Calculated properties

Q: What does ωB97X-D3(BJ) give for the metathesis reaction MoH$_{2}$Cl$_{2}$ + BH$_{3}$ → MoH$_{3}$Cl + BH$_{2}$Cl in the gas phase?
A: The entropy of activation at 298 K and 1 bar relative to the separated reactants on the triplet path is -143.3 J/(mol K) and the change in zero-point energy on going from the free reactants to the triplet transition state is 12.0 kJ/mol.

Q: What does ωB97X-D3(BJ) (ωB97X-V for some structures) give for the metathesis reaction MoI$_{4}$ + SiH$_{2}$Cl$_{2}$ → MoHI$_{3}$ + SiHCl$_{2}$I in the gas phase?
A: The entropy of activation at 298 K and 1 bar relative to the separated reactants on the triplet path is -169.8 J/(mol K) and the change in zero-point energy on going from the free reactants to the triplet transition state is 2.1 kJ/mol.

Q: What does ωB97X-D3(BJ) give for the gas-phase abstraction Sc(acac)3 + OH → Sc(CH3C(O)CHC(CH2)O)(acac)2 + H2O (acac: acetylacetonate)?
A: The entropy of activation at 298 K and 1 bar (doublet pathway, from separated reactants) is -146.4 J/(mol K) and the ΔZPE‡ (doublet, relative to separated reactants) is -2.9 kJ/mol.

Q: What does ωB97X-D3(BJ) give for the metathesis reaction MoF$_{5}$ + SiH$_{2}$I$_{2}$ → MoF$_{4}$I + SiH$_{2}$FI in the gas phase?
A: The entropy of activation at 298 K and 1 bar (doublet pathway, from separated reactants) is -186.1 J/(mol K) and the ΔZPE‡ (doublet, relative to separated reactants) is 4.5 kJ/mol.